compound & symmetry & case & method & remark & result \\
\hline
Al$_{3}$AsP$_{2}$ & P3m1, trigonal & -1.6% (0001) biaxial strain & DFT (PBEsol) & without LO-TO splitting & highest zone-center phonon 442 cm-1 \\
NiPb$_{3}$Tb$_{5}$ & P6$_{3}$/mcm, hexagonal & - & DFT (PBE) & - & lattice constant a 9.216 Å; lattice constant c 6.721 Å \\
MoS$_{6}$TaW & P3m1, trigonal & +1.5% (0001) biaxial strain & r2SCAN+D3(BJ) & - & strain normal to the (0001) plane -0.630 % \\
nickel & - & +2.4% (111) biaxial strain & CHGNet 0.3.0 (machine-learned potential) & - & energy relative to the unstrained cell 11.68 meV/atom; mean in-plane stress, positive in tension 6.990 GPa \\